First-principles data

rev-vdW-DF2//r2SCAN+rVV10 predicts that the reaction O-[C3H9Si]* + Mo(NMe2)4 → O-Mo(NMe2)3* + [C3H9Si]NMe2 (Mo(NMe2)4 = tetrakis(dimethylamido)molybdenum) at a full inhibitor layer of (dimethylamino)trimethylsilane (bound by SiMe3(NMe2) + H* → SiC3H9* + C2H7N; 2.8 per nm²), less one molecule per cell, on amorphous SiO2 with 4.1 OH/nm² (cell footprint 1.45 nm²) (remark: not checked against measurements; one patch of a glass that a learned potential made; the slab has a lower form) has an adsorbed-product state energy with respect to the isolated reactants of 1.35 eV.
rev-vdW-DF2 gives the surface reaction N2H4(ads) → 2 NH2(ads) on Ru(0001) with 1.9 preadsorbed Cp ligands per nm² (1.59 nm² of surface per periodic cell) (remark: not checked against measurements) a surface reaction energy ΔE, each adsorbate in its own cell of -1.86 eV.
RPBE//rev-vdW-DF2 predicts that the elementary step *MoO2Cl2 + *SiH3 → *MoO2Cl + *SiH3Cl on the Mo(110) surface (remark: this method puts whole depositions too far uphill) has a surface reaction energy ΔE, each adsorbate in its own cell of 0.26 eV.
rev-vdW-DF2//r2SCAN+rVV10 gives the reaction O-H* + HfCp(NMe2)3 → O-Hf(C5H5)(NMe2)2* + HNMe2 (HfCp(NMe2)3 = (cyclopentadienyl)tris(dimethylamido)hafnium) at a full inhibitor layer of benzenethiol (bound by PhSH + OH* → C6H5S* + H2O; 4.2 per nm²), less one molecule per cell, on amorphous HfO2 with 6.7 OH/nm² (cell footprint 1.19 nm²) (remark: not checked against measurements; a surface atom is drawn up, over an unknown barrier; one patch of a glass that a learned potential made) an adsorbed-product state energy with respect to the isolated reactants of -0.50 eV and a ΔEr for non-interacting reactants going to non-interacting products of -0.10 eV.
r2SCAN+rVV10 predicts that the ligand transfer F* + AlCl(CH3)2 → Cl* + AlF(CH3)2, which hands Cl to a top In atom (originally bonded to 6 F) on InF3(01-12) (1.17 nm² cell) (remark: not checked against measurements; other bonds change too) has an energy change of reaction, separated reactants to products after desorption of -0.24 eV, a reaction energy before product desorption, relative to the separated reactants of -2.98 eV and an E_des of the gaseous product of 2.73 eV.
optB88-vdW//rev-vdW-DF2 gives the reaction SiH* → H* + Si* on Rh(111) (remark: not checked against measurements) a surface reaction energy ΔE, each adsorbate in its own cell of -0.10 eV.
ωB97M-V//r2SCAN+rVV10 predicts that the reaction N-H* + HfCl4 → N-HfCl3* + HCl at a full inhibitor layer of pivalic acid (bound by tBuCOOH + NH2* → C5H9O2* + NH3; 3.4 per nm²), less one molecule per cell, on amorphous Si3N4 with 4.3 NH2 and 4.3 NH per nm² (1.16 nm² cell) (remark: not checked against measurements; its edge-sharing tetrahedra may be unusually reactive; one patch of a glass that a learned potential made; the slab has a lower form) has a ΔEr for non-interacting reactants going to non-interacting products of 0.18 eV.
r2SCAN+rVV10 gives the reaction La-O + H2O → La-OH + H-O of one molecule with one La-O bond in La2Si2O7 in the amorphous state (for cleavage of one typical La–O bond of length 2.64 Å, La center bound to 8 O, departing O bound to 1 Si and 3 La, angles at O of 94°, 98° and 113° to the bond) (remark: this method missed its lab check on reaction energies; a learned potential made the glass; other bonds change too; the search is unsure in glasses with a metal; the attacked bond doesn't fully break) a ΔEr with respect to the isolated gas molecule and the empty glass host (exothermic if < 0) of -0.31 eV.